DFT (r2SCAN) predicts that an O atom (bonded to 3 In and 1 Ga; to 2 In and 1 Ga without the defect; 3.90 Å from the defect) at an O vacancy (charge 0; the missing O was bonded to 3 In; nearest metals In at 1.9 Å, In at 2.1 Å, In at 2.4 Å, Ga at 3.3 Å and Ga at 3.6 Å) in amorphous InGaZnO₄ with a low mass density of 4.75 g cm⁻³ (remark: such values missed their lab check; a learned potential made the glass) has a ¹⁷O C_Q of 3.26 MHz and a quadrupolar asymmetry parameter η_Q of 0.47.

r2SCAN with semicore states predicts that an O atom (bonded to 3 Ga at 1.82 to 2.16 Å) in amorphous In-Ga-Zn oxide (In:Ga:Zn = 1:4:1) (defect-free, quenched sample 2) (remark: such values missed their lab check; a learned potential made the glass) has a ¹⁷O C_Q of 7.02 MHz.

LAK on r2SCAN geometries gives an O atom (bonded to 3 In and 1 Zn; 3.73 Å from the defect) at an O vacancy holding one H (charge -1; as H on metal; the missing O was bonded to 3 In and 1 Zn; nearest metals In at 1.9 Å, In at 2.2 Å, In at 2.2 Å, In at 2.4 Å and Zn at 2.9 Å) in amorphous 4:2:3 indium-gallium-zinc oxide (remark: such values missed their lab check; a learned potential made the glass; it may ionize in a larger cell; metals trap two of the electrons, and in HSE06 such forms are almost never as stable as charge +1) a ¹⁷O C_Q of -1.62 MHz.

LAK on r2SCAN geometries gives an O atom (bonded to 2 In and 2 Zn at 1.91 to 2.28 Å) in amorphous 4:1:1 indium-gallium-zinc oxide (defect-free, quenched sample 4) (remark: such values missed their lab check; a learned potential made the glass) a ¹⁷O C_Q of 1.97 MHz.

HSE06 on r2SCAN geometries predicts that an O atom (bonded to 1 In, 1 Ga and 1 Zn; 3.16 Å from the defect) at an O vacancy (charge 0; the missing O was bonded to 2 In and 2 Zn; nearest metals In at 1.7 Å, Zn at 2.1 Å, In at 2.2 Å, Zn at 2.6 Å and Ga at 3.2 Å) in amorphous 3:1:1 indium-gallium-zinc oxide (remark: such values missed their lab check; a learned potential made the glass) has a ¹⁷O C_Q of 4.83 MHz.

HSE06 on r2SCAN geometries gives an O atom (bonded to 2 In, 1 Ga and 1 Zn at 1.86 to 2.45 Å) in amorphous In-Ga-Zn oxide (In:Ga:Zn = 2:1:1) (defect-free, quenched sample 6) (remark: such values missed their lab check; a learned potential made the glass; the sign means little, as η is near 1) a ¹⁷O C_Q of -3.26 MHz.

HSE06 on r2SCAN geometries gives an O atom (of a hydroxyl; neighbours Zn at 1.91 Å (which has 4 O), Zn at 2.05 Å (5 O); H at 0.966 Å; 0.97 Å from the defect) at interstitial H (charge -1; as a hydroxyl; nearest metals Zn at 2.5 Å, Zn at 2.6 Å, Ga at 2.9 Å, In at 3.4 Å and Ga at 3.5 Å) in amorphous 1:1:2 indium-gallium-zinc oxide (remark: such values missed their lab check; a learned potential made the glass; metals trap two of the electrons, and in HSE06 such forms are almost never as stable as charge +1; the sign means little, as η is near 1) a ¹⁷O C_Q of 7.26 MHz and a quadrupolar asymmetry parameter η_Q of 0.94.

LAK on r2SCAN geometries gives an O atom (bonded to 2 In and 2 Ga; 2.51 Å from the defect) at an O vacancy holding one H (charge -1; as H on metal; the missing O was bonded to 1 In and 3 Ga; nearest metals In at 2.0 Å, Ga at 2.1 Å, Ga at 2.2 Å, Ga at 2.4 Å and Ga at 3.2 Å) in amorphous indium-gallium oxide (1:2 In:Ga) (remark: such values missed their lab check; a learned potential made the glass; metals trap two of the electrons, and in HSE06 such forms are almost never as stable as charge +1) a ¹⁷O C_Q of 2.36 MHz.

DFT (r2SCAN) gives an O atom (bonded to 3 In and 1 Ga; 3.41 Å from the defect) at interstitial H (charge -1; as H on metal; nearest metals In at 1.9 Å, In at 1.9 Å, Zn at 3.0 Å, Ga at 3.3 Å and In at 3.4 Å) in amorphous 2:2:1 indium-gallium-zinc oxide (remark: such values missed their lab check; a learned potential made the glass; usually not the lowest form at this charge) a ¹⁷O C_Q of 3.76 MHz and a quadrupolar asymmetry parameter η_Q of 0.43.

r2SCAN with semicore states gives an O atom (bonded to 3 In and 1 Ga at 1.87 to 2.52 Å) in amorphous In-Ga-Zn oxide (In:Ga:Zn = 3:1:2) (defect-free, quenched sample 1) (remark: such values missed their lab check; a learned potential made the glass; the sign means little, as η is near 1) a ¹⁷O C_Q of -3.04 MHz.

LAK on r2SCAN geometries gives an O atom (bonded to 2 In and 1 Ga; 3.35 Å from the defect) at interstitial H (charge -1; as a hydroxyl; nearest metals Ga at 2.4 Å, Ga at 2.4 Å, Ga at 2.6 Å, In at 2.9 Å and In at 3.1 Å) in amorphous indium-gallium oxide (1:1 In:Ga) (remark: such values missed their lab check; a learned potential made the glass; it may ionize in a larger cell; metals trap two of the electrons, and in HSE06 such forms are almost never as stable as charge +1; includes a lasting rearrangement of the glass) a ¹⁷O C_Q of 4.92 MHz.

DFT (r2SCAN) predicts that an O atom (bonded to 2 Ga and 1 Zn at 1.81 to 2.02 Å) in amorphous 1:2:1 indium-gallium-zinc oxide (defect-free, quenched sample 4) (remark: such values missed their lab check; a learned potential made the glass) has a ¹⁷O C_Q of 5.62 MHz and a quadrupolar asymmetry parameter η_Q of 0.86.